DFT results

a-SiO₂ (4.1 OH/nm²), reaction O-[C4H12NSi]* + Hf(MeCp)2Me(OMe) → O-Hf(MeCp)2(OMe)* + [C4H12NSi]Me (Hf(MeCp)2Me(OMe) = methoxo(methyl)bis(methylcyclopentadienyl)hafnium) at a full inhibitor layer of bis(dimethylamino)dimethylsilane (bound by SiMe2(NMe2)2 + H* → SiC4H12N* + C2H7N; 2.1 per nm²), less one molecule per cell,, 1.45 nm² supercell by optB88-vdW//r2SCAN+rVV10 (remark: not checked against measurements; one patch of a glass that a learned potential made; the reference layer relaxed to a lower form; the slab has a lower form) -> reaction energy with the products still adsorbed, referenced to the separated reactants -0.43 eV, reaction energy from the separated reactants to the separated products -0.34 eV
bare Si₀.₅Ge₀.₅(100) slab whose surface dimers are buckled with p(2×2) periodicity, reaction SiCl4 → SiCl3* + Cl*, 1.22 nm² supercell by rev-vdW-DF2//r2SCAN+rVV10 (remark: not checked against measurements; one random arrangement of the alloy) -> reaction energy with the products still adsorbed, referenced to the separated reactants -1.75 eV
reaction Al(C2H5)(Cp)* → Al(Cp)* + C2H5* on Al-terminated γ-TiAl(110) by optB88-vdW//rev-vdW-DF2 (remark: this method puts whole depositions too far uphill) -> energy change of the surface reaction, each species adsorbed on its own -0.01 eV
splitting of Rh(C₂H₄)₂* into co-products Rh(C₂H₄)* and C₂H₄* on the (211) face of rhodium by RPBE//rev-vdW-DF2 (remark: this method puts whole depositions too far uphill; a pose with a barely broken bond is lower) -> energy change of the surface reaction, each species adsorbed on its own -0.60 eV
amorphous InGaZnO4 with 6.9 OH per nm², reaction MoO2Cl2 → MoO2Cl* + Cl* at a full inhibitor layer of (dimethylamino)trimethylsilane (bound by SiMe3(NMe2) + H* → SiC3H9* + C2H7N; 3.4 per nm²), less one molecule per cell,, 1.16 nm² cell by HSE06-D3(BJ)//r2SCAN+rVV10 (remark: not checked against measurements; one patch of a glass that a learned potential made; the slab has a lower form) -> reaction energy with the products still adsorbed, referenced to the separated reactants -2.03 eV
clean TiN(100), reaction AlMe2(OiPr) → C5H12AlO* + H* (by C-H scission, with the H going to the surface's N; AlMe2(OiPr) = isopropoxodimethylaluminium), 1.16 nm² supercell by rev-vdW-DF2//r2SCAN+rVV10 (remark: not checked against measurements) -> reaction energy with the products still adsorbed, referenced to the separated reactants -1.13 eV
otherwise clean Si(001)-2×1, reaction SiCl2* → SiCl* + Cl* (decomposition of an adsorbed fragment; the group's Cl moves to a surface Si atom that is bonded to its site) bridging neighbouring atoms of two dimers in one row (Si and Si), 2.36 nm² cell by HSE06-D3(BJ)//r2SCAN+rVV10 (remark: not checked against measurements; a state with two lone dangling bonds may have a lower, spin-polarized form) -> ΔE_rxn -0.26 eV
reaction MoO2Cl2* + SiCl3* → MoO2Cl* + SiCl4* on Mo/Si-terminated tetragonal MoSi2(110) by RPBE//rev-vdW-DF2 (remark: this method puts whole depositions too far uphill) -> energy change of the surface reaction, each species adsorbed on its own 0.43 eV
Nb(110) at a terrace loading of 0.8 F/nm², etch step *Nb + *F → NbF(g) (the Nb is an adatom, and takes F from the terrace), 1.23 nm² surface cell by RPBE//r2SCAN+rVV10 (remark: not checked against measurements; its electronic state is in doubt) -> ΔE to the adsorbed final state, prior to desorption 0.43 eV
the reaction CH* → C* + H* on Hf/N-terminated HfN(100) by rev-vdW-DF2 (remark: not checked against measurements; the program warned about an electronic state) -> energy change of the surface reaction, each species adsorbed on its own 0.18 eV
the reaction CHOH* → HCO* + H* on Al/Ni-terminated NiAl(110) by rev-vdW-DF2 (remark: not checked against measurements) -> energy change of the surface reaction, each species adsorbed on its own -0.55 eV
the reaction Mo(CO)(NO)* → Mo(CO)* + NO* on Mo(110) by rev-vdW-DF2 (remark: this method puts whole depositions too far uphill) -> energy change of the surface reaction, each species adsorbed on its own 0.44 eV